Computed values

1. infinite-layer barium cuprate: r2SCAN states at the Fermi level per eV per atom of its element (Ba 5d) 0.002, states at the Fermi level per eV per atom of its element (Cu 3d) 0.15, states at the Fermi level per eV per atom of its element (O 2p) 0.078
2. Cu2AuZn3 [Cmmm]: r2SCAN interband ε2 (3 eV) 9.2, interband ε2 (5 eV) 4.9
3. ScNiRhCu [Pmmm]: r2SCAN bulk modulus 163 GPa
4. Sr3Fe2WO9 [C2/m]: r²SCAN+U shifted to the HSE06 gap onset of direct absorption at 1 per μm 3.36 eV, calculated onset above band gap 0.56 eV, onset of direct absorption at 10 per μm 3.98 eV, direct absorption at 589 nm 0.00 per μm, efficiency of an ideal solar cell 0.5 μm thick by direct absorption 2.3 %
5. Cu3TaTe2Se2 [Cmm2]: r²SCAN+rVV10 elastic constant (C11) 88.6 GPa, elastic constant (C12) 23.1 GPa, elastic constant (C13) 22.2 GPa, elastic constant (C22) 68.6 GPa, elastic constant (C23) 20.0 GPa, elastic constant (C33) 75.9 GPa
6. Cs2PtBr4 [P4/mmm]: r²SCAN+rVV10 distance to the next valence band 0.00 eV
7. TlCd(NO2)3 [R3]: r2SCAN nearest neighbours (N–O) 1.24 Å, nearest neighbours (Cd–O) 2.43 Å, nearest neighbours (Tl–O) 2.97 Å
8. Fe-1212 (Sr2YCu2FeO7) [Ima2]: r²SCAN+U bulk modulus 126 GPa
9. C14H8F6N2 [P21/c]: r²SCAN+rVV10 formation energy -0.42 eV/atom
10. C26H28O2S4 [P-1]: r²SCAN+rVV10 electrons per atom (filled shells, S 3p) 3.8, band centre from the valence band top (filled shells, S 3p) -4.07 eV
11. CeAcPa2O8 [I-4m2]: r2SCAN electrons per atom (filled shells, O 2p) 4.6, band centre from the valence band top (filled shells, O 2p) -4.89 eV
12. Ba6PdAg5 [Cmmm]: r2SCAN interband ε2 (0.5 eV) 6.8, interband ε2 (0.75 eV) 2.1, interband ε2 (1 eV) 1.4, interband ε2 (1.25 eV) 1.8, interband ε2 (1.5 eV) 3.8, interband ε2 (2 eV) 10
13. Y3Rh4P4 [Immm]: r2SCAN mean interband ε2 from 800 to 2500 nm 24
14. AuInSn [F-43m]: r2SCAN mean Bader basin volume (Au) 26.0 Å³, mean Bader basin volume (In) 22.1 Å³, mean Bader basin volume (Sn) 25.0 Å³
15. Ca8SnBi5 [I-4]: r²SCAN+rVV10 electrons per atom (filled shells, Bi 6p) 4.8, band centre from the Fermi level (filled shells, Bi 6p) -1.52 eV
16. Y6Ag5In [Cmmm]: r2SCAN colour CIELAB (L*) 72, colour CIELAB (a*) 0.00, colour CIELAB (b*) 10, colour CIELAB (C*) 10